Simulation summary

[r²SCAN+rVV10] Ir(100) slab, initially bare, with F surface coverage of 0.9 atoms per square nanometre, simulation cell with a 1.18 nm² cross-section parallel to the surface (remark: this method missed its lab check on level shifts): work function = 5.83 eV, change in work function from the unmodified surface = 0.09 eV
[r²SCAN+rVV10] a-In2O3, reaction In-O + CH3OH → In-OCH3 + H-O of one molecule with one In-O bond, attack on In bonded to 6 O, cleaving one typical 2.05 Å bond to O that links 3 In, at 102° and 130° to that bond (remark: this method missed its lab check on reaction energies; a learned potential made the glass; other bonds change too; the search is unsure in glasses with a metal; the molecule falls apart with no barrier; the attacked bond doesn't fully break; includes a lasting rearrangement of the glass): reaction energy (from the free gas and the empty glass, negative if favourable) = 3.02 eV
[rev-vdW-DF2] the reaction N2O* → N2* + O* on Rh(111) precovered with 2.5 Me-amd per nm², 1.57 nm² cell, Me-amd: N,N'-dimethylacetamidinate (remark: not checked against measurements): reaction energy (each species adsorbed separately) = -2.35 eV
[r²SCAN+rVV10 on rescaled r²SCAN geometries] cubic HfC (hafnium carbide) (space group Fm-3m, no. 225), F trapped at a vacancy of C, fluorine with 6 Hf in its first coordination shell (remark: not checked against measurements): binding energy of interstitial F to the vacancy (positive if they attract, without zero-point energy) = 5.07 eV, binding energy of interstitial F to the vacancy (positive if they attract, with zero-point energy from r2SCAN) = 5.07 eV
[ωB97M-V/SMD//B3LYP-D4] Si–N bond-breaking reaction between H3PO4 and Si(NH2)2(OH)-NHSiH3 (silicon nitride in the cluster approximation) under aqueous conditions, with 6 extra explicit water molecules and 1 M etchant, via an associative route (remark: this method missed its lab check): electronic energy of the reactant complex relative to the separated reactants = -83.5 kJ/mol, electronic energy of the first transition state relative to the separated reactants (Si-O forms) = -70.1 kJ/mol, electronic energy of the first intermediate relative to the separated reactants (adduct) = -109.3 kJ/mol, electronic energy of the second transition state relative to the separated reactants (2 H transfers) = -90.5 kJ/mol, electronic energy of the second intermediate relative to the separated reactants (adduct) = -153.7 kJ/mol, electronic energy of the third transition state relative to the separated reactants (Si-O forms) = -103.6 kJ/mol
[ωB97M-V/SMD//B3LYP-D4] third transition state in the aqueous cleavage of the Si-O bond of Si(OH)3-OB(OH)2 (a cluster model of borosilicate glass) by HF2⁻ with NH4⁺, 3 further explicit waters, etchant at 1 mol/L, its parts already together, associative path; at this point: Si-O breaks: Si-O Wiberg bond order (bond to the leaving group) = 0.21, intrinsic atomic orbital charge on the central Si = 1.96 e, intrinsic atomic orbital charge on the leaving O = -0.73 e
[DFT-HSE06] near-interface Ga_Hf in an a-HfO2/a-In3GaZn2O8 stack, d = 2.0 Å from interface 2 into a-HfO2, local coordination 7 × O (remark: one site in one model; a metastable level; this method missed its lab check): vertical level above valence band of amorphous In3GaZn2O8 (charge 0 to -1) = 2.46 eV, relaxation energy after the vertical transition (charge 0 to -1) = 1.63 eV, mass-weighted displacement ΔQ between the charge states (0/-1) = 5.9 amu^½ Å
[LC-ωPBE-D3(BJ)/SMD//B3LYP-D4] the aqueous cleavage of the Si-Ge bond of SiH-Ge at a corner of a ten-atom cage cut from silicon and capped with H, as on a (111) face, with Si elsewhere (a cluster model of SiGe) by HF, 3 further explicit waters, etchant at 1 mol/L, associative path (remark: this method missed its lab check; the change with temperature is unreliable; rough, as its top isn't a saddle; ωB97M-V's barriers for Ge and SiGe are far above those from measured etch rates): log10 of the Eyring rate per bond in s⁻¹ (80 °C, 1 mol/L of etchant) = -9.0
[RPBE//rev-vdW-DF2] reaction Al(EtCp)(CH3)* → Al(CH3)* + (EtCp)* on Al-terminated NiAl(100) (remark: an adsorbate's ring lies on the surface, and has nearly left its metal): activation barrier from the adsorbed reactant = 0.29 eV
[DFT-r2SCAN] monoclinic ZrO2 (space group P21/c), Ni on Zr's site, net spin 2 μB at charge +2 and 1 μB at charge +1, in a metastable form at charge +1 (remark: the same atoms are lower as another defect; one charge would lose its carrier to a band; the host itself traps this carrier about as well; this method missed its lab check): transition level above valence band (+2/+1) = -0.15 eV, transition level below conduction band (+2/+1) = 4.30 eV
[DFT (LDA)] tetragonal (P42/nmc) Hf0.5Zr0.5O2 with Tb on 6.25% of the cation sites and compensating vacancies on 1.56% of the O sites, stress-free, one quasi-random Hf15Zr15Tb2O63 cell (remark: not checked against measurements): mean optical permittivity = 5.35
[DFT-r2SCAN] sulfur-doped c-BN (F-43m) (S on 3.12% of N sites, 2.7×10²¹ S atoms per cm³), periodic dopant array, charge state q = 0, cell fixed to the undoped r2SCAN lattice, local symmetry -43m (remark: not checked against measurements): mean nearest-neighbor distance of S = 1.778 Å, displacement of S from the lattice site = 0.00 Å, mean nearest-neighbor distance of the replaced atom in the undoped host = 1.563 Å
[r²SCAN+rVV10//rev-vdW-DF2] the reaction MoF5* → MoF4* + F* on Mo(110) precovered with 10.7 H per nm², 1.12 nm² cell (remark: the same calculation in rev-vdW-DF2 missed its lab check on clean surfaces' barriers): energy of the transition state relative to the gas-phase reactant = -3.48 eV, energy of the transition state less that on the clean surface, both relative to the gas = 0.96 eV
[ωB97X-D3(BJ)] transition state for the gas-phase ligand-exchange reaction Nb(CH3)3Cl2 + Zn(C2H5)2 → Nb(C2H5)(CH3)3Cl + Zn(C2H5)Cl, along the singlet reaction coordinate: Nb-Cl distance (breaking bond) = 2.57 Å, Nb-Cl Mayer bond order (breaking bond) = 0.62, Zn-C distance (breaking bond) = 2.27 Å, Zn-C Mayer bond order (breaking bond) = 0.27, Nb-C distance (forming bond) = 2.32 Å, Nb-C Mayer bond order (forming bond) = 0.80
[HISS] monoclinic InGaZnO4 (IGZO) (space group P2/m, no. 10), defect pair of W on the In site and antisite Zn on the Ga sublattice, cation-ordered structure, In site coordinated by 6 O, average distance 2.19 Å, total magnetic moment 1 μB for q = +1 and 2 μB for q = 0, metastable configuration for q = +1 (remark: such barriers missed their lab check, and real ones can be far lower): classical capture barrier from the configuration-coordinate curves (electron capture at charge +1) = 0.03 eV, Marcus capture barrier (electron capture at charge +1) = 0.03 eV, Marcus capture barrier (hole capture at charge 0) = 1.19 eV
[DFT-HSE06] ferroelectric orthorhombic hafnium oxide, defect pair of Al on the Hf site and Ti on the Hf site, minimum-energy configuration at every charge state (remark: the pair may not be bound; not checked against measurements): relaxation volume (charge -3, Fermi level at the valence band top) = 3.5 Å³, relaxation volume (charge -3, Fermi level at the conduction band bottom) = -0.7 Å³
[DFT-r2SCAN] nitrogen vacancy near the SiO2/GaN(1-100) interface, 1.7 Å into the GaN from interface 1, total charge +1, reaction: the N vacancy + H2 → 2 H on its cations (remark: one path at one site in one model; may include a change elsewhere in the stack; not checked against measurements): forward barrier = 0.05 eV, reverse barrier = 1.52 eV, reaction energy (final less initial state) = -1.47 eV
[r²SCAN+rVV10] Ti on W's site in free-standing monolayer WSe2 (2H) under 2% biaxial compression (remark: such values missed their lab check): transition level above valence band (-1/-2) = 1.48 eV, transition level below conduction band (-1/-2) = 0.29 eV, transition level relative to the vacuum level (-1/-2) = -3.79 eV
[r²SCAN with half a core hole] amorphous In-Ga oxide (In:Ga = 1:2), O atom (neighbours Ga at 1.84 Å (which has 5 O), Ga at 1.85 Å (5 O), In at 2.17 Å (6 O)), defect-free, quenched sample 6, 1 eV broadening, energy scale calibrated to ZnO's measured peak (remark: such values missed their lab check; a learned potential made the glass): onset of the O K-edge absorption (where the cross-section reaches 0.25 Mb) = 532.41 eV, centroid of the O K-edge absorption (over 528 to 548 eV) = 539.34 eV, peak energy of the O K-edge absorption (1st of 3 peaks) = 534.7 eV, peak energy of the O K-edge absorption (2nd of 3 peaks) = 538.0 eV, peak energy of the O K-edge absorption (3rd of 3 peaks) = 541.0 eV
[r²SCAN on r²SCAN+rVV10 geometries] dimerized (100) surface of Si0.5Ge0.5 with (2×1) periodicity and one hydrogen atom adsorbed on each dimer atom, C atom (in C9H17N2Zr; bonded to 3 H and N; one of 4 alike) of the adsorbed product of the step Si-H* + ZrCp(NMe2)3 → Si-Zr(C5H5)(NMe2)2* + HNMe2, surface concentration Γ = 0.82 nm⁻² (remark: one random arrangement of the alloy; the product may have lower forms): Bader charge of C (ground state) = 0.32 e, Bader charge of C (with the core hole, counting its charge) = -0.76 e, adsorbate's gain of Bader electrons with the core hole (which overstates the charge transfer) = 0.15, range of the initial-state C 1s shifts over the like atoms (highest less lowest) = 0.39 eV
[DD-r²SCAN] MgO (magnesium oxide), defect pair of Al on the Mg site and N on the O site, minimum-energy configuration at every charge state (remark: the pair may not be bound; not checked against measurements): relaxation volume (charge +2, Fermi level at the valence band top) = 2.9 Å³, relaxation volume (charge +2, Fermi level at the conduction band bottom) = 23.6 Å³
[PBEsol on HSE06 geometries] anatase TiO2 (space group I41/amd), Cr on Ti's site, charge +2, spin 1, about Cs symmetry (remark: a lower, rearranged state exists; the ground state is unsure; not a gapped ground state in this method): net spin on all the Cr atoms = 0.95 electrons, net spin on all the O atoms = 1.05 electrons, net spin on all the Ti atoms = 0.01 electrons
[DD-PBE0 on HSE06 geometries] cubic yttrium oxide, defect pair of Ca on the Y site and N on the O site, charge -1, spin 1/2, on the Y site with 6 O at a mean 2.28 Å, about C1 symmetry, nucleus: Y with 5 O at 2.25 to 2.37 Å and 1 N at 2.30 Å, 2.3 Å from the atom with the most spin (remark: the isotropic part lacks core polarization): isotropic ⁸⁹Y hyperfine coupling a = 7.88 MHz, axial ⁸⁹Y hyperfine coupling b (A∥ = a + 2b) = -0.44 MHz
[r²SCAN with semicore states] amorphous gallium zinc oxide with an atomic Ga:Zn ratio of 1:1, O atom (bonded to 1 Ga and 3 Zn at 1.86 to 2.22 Å), undefected host, quenched structure no. 3 (remark: such values missed their lab check; a learned potential made the glass): quadrupole coupling C_Q of ¹⁷O = 3.54 MHz
[DFT-HSE06] diamond-cubic Ge (space group Fd-3m), S on Ge's site next to S on Ge's site, in its lowest form at each charge: relaxation volume (charge +2, Fermi level at the valence band top) = 4.7 Å³, relaxation volume (charge +2, Fermi level at the conduction band bottom) = 20.9 Å³, slope of the formation energy with tensile biaxial strain in the (001) plane (charge +2, Fermi level at the valence band top) = -28 meV/%, slope of the formation energy with tensile strain under uniaxial stress along [110] (charge +2, Fermi level at the valence band top, minimum over orientations) = -75 meV/%, slope of the formation energy with tensile strain under uniaxial stress along [110] (charge +2, Fermi level at the valence band top, maximum over orientations) = 48 meV/%
[DFT-r2SCAN] cubic Al8SbAs7 (space group F-43m, no. 216), Ru on the Al site, ordered alloy, 16e site, first shell of 3 As and 1 Sb atoms, mean neighbour distance 2.49 Å (remark: this charge state isn't settled): Bader charge of the Ru atom (defect charge -1) = 0.00 e
[r²SCAN ΔSCF on r²SCAN+rVV10 geometries] bare (0001) surface of α-Al2O3, O atom (bonded to C; one of 3 alike) of intact adsorbed dicobalt hexacarbonyl tert-butylacetylene, surface concentration Γ = 0.73 nm⁻² (remark: not checked against measurements; a bond of the surface opens): initial-state part of the O 1s shift (relative to O bonded to C in gaseous CCTBA) = 0.79 eV
[PBEsol on rescaled r²SCAN geometries] tetragonal HfAl3 (space group I4/mmm, no. 139), free-standing 0.7 nm thick (112) film, Al3Ti-type (D0₂₂), slab of 3 atomic layers (remark: not checked against measurements): excess energy over the bulk crystal (0 K) = 0.522 eV/atom, excess energy per nominal surface area (0 K) = 1.74 J/m²
[CCSD(T) with a fixed core hole on r²SCAN+rVV10 geometries] gaseous hydrazine (N2H4), N atom (bonded to 2 H and N; one of 2 alike), free molecule: core-level N 1s binding-energy shift (relative to N bonded to 3 H in gaseous NH3) = 0.45 eV
[r²SCAN+rVV10] Zr-alloyed RP Sr4Ti3O10 (2 Ti → Zr per 2 f.u.), most stable ordering found, fully relaxed to zero stress, space group P21/c, a ≤ b in the undistorted Ruddlesden-Popper cell (remark: not checked against measurements; the Ruddlesden-Popper cell can't hold tilts that may lower it): lattice constant a = 3.946 Å, lattice constant b = 3.946 Å, lattice constant c = 28.603 Å, volume per formula unit = 222.68 Å³, mean bond angle at the anions that join octahedra = 170.0 degrees, largest deviation of a cell angle from 90° = 0.1 degrees
[RPBE + harmonic transition-state theory on rescaled r²SCAN geometries and vibrations] cubic Pd (palladium) (space group Fm-3m, no. 225), I_i diffusion (remark: not checked against measurements; run without spin, though r2SCAN would give the crystal moments; the small cell strains the interstitial, raising its energy; the small cell strains the saddle, raising its energy; one saddle of the network is mostly a move of host atoms, with an assumed prefactor; most of the impurity would be trapped at vacancies, so a measured diffusivity would be lower): log10 of the diffusivity in m²/s (100 °C) = -12.9, log10 of the diffusivity in m²/s (400 °C) = -9.8, log10 of the diffusivity in m²/s (800 °C) = -8.5, activation energy of diffusion (Arrhenius slope at 400 °C) = 0.50 eV, log10 of the diffusion prefactor D0 in m²/s (400 °C) = -6.1
[HISS] oxygen vacancy near the HfO2/GaN(0001) interface, interface 1, GaN (0001) (Ga face)/amorphous HfO2, d = 3.7 Å into the HfO2, site bonded to 3 Hf atoms (remark: one site in one model; one charge is only metastable; includes a wider rearrangement of the stack; not converged with the cell's size; a lower structure may be missing; the same calculation in HSE06 missed its lab check): transition level above valence band of GaN (+2/+1) = 4.10 eV